First-principles data

## K2CuO2 in Immm
r2SCAN+rVV10 results
atomic volume: 15 Å³/atom

## Na2MnTcO4 in P2/m
r2SCAN+U results
atomic volume: 11 Å³/atom

## FeBeF4 in I4_1/amd, #141
r2SCAN results
atomic volume: 10 Å³/atom

## RuReV2 in Fm-3m, #225
r2SCAN results
atomic volume: 14 Å³/atom